First-principles data

compound  space group  case  functional  remark  result
LaAuGa2  C2/m  -  EV93  -  density of states within about 0.4 eV of the Fermi level 0.469 states/eV per atom
Ga₅Rh₆Sc  Cmmm, no. 65  -  HISS  -  density of states within about 0.4 eV of the Fermi level 0.227 states/eV per atom
TaRh8  I4/mmm  -  PET-OMat-S (machine-learned potential)  -  shear modulus (Hill average) 126.6 GPa; Young's modulus (Hill average) 323.2 GPa; elastic constant C11 439.8 GPa; elastic constant C12 98.91 GPa; elastic constant C13 185.3 GPa; elastic constant C33 351.2 GPa
PtTaSSe₃  P3m1, no. 156  Cl atom occupying a Se lattice site (Cl(Se)) (site 3 of 3), 1 in 12  rev-vdW-DF2  doubtful: it includes the strain energy of another functional's geometry  substitution energy 0.11 eV
AlGa₅N₅As  P3, no. 143  -  HSE06  -  theoretical widest gap near the Fermi level 2.415 eV; theoretical gap between filled and empty levels 2.415 eV
MoPt2  Immm  -  HSE06  -  theoretical band gap 0.00 eV
Mn₆V₅Ge(010) surface  Cmmm, no. 65  12.0 Å film  BEEF-vdW  doubtful  density of states within about 0.2 eV of the Fermi level 0.882 states/eV per atom; spin polarisation near the Fermi level -27.51 %
MoZnN₂  P6₃mc, no. 186  neutral vacancy on the Mo sublattice (V(Mo)), 32-atom cell, from the pure elements  LDA  doubtful: it includes the strain energy of another functional's geometry  formation energy 7.78 eV
Rh₄TiLa₂Si₃  C222, no. 21  As atom occupying a Si lattice site (As(Si)) (4-fold site), 1 in 9  r2SCAN+SOC  doubtful: it includes the strain energy of another functional's geometry  substitution energy -0.23 eV
Ti4NbN4  I4/m  -  PET-OMat-S (machine-learned potential)  -  formation energy -1.57 eV/atom
Al₃Pt₂Sr₂  C2/m, no. 12  -  PET-OMat-S (machine-learned potential)  -  volume 22.4 Å³/atom
AgKRbP  P2₁/m, no. 11  neutral vacancy on the K sublattice (V(K)), 32-atom cell, from the pure elements  r2SCAN+D4  -  formation energy 1.57 eV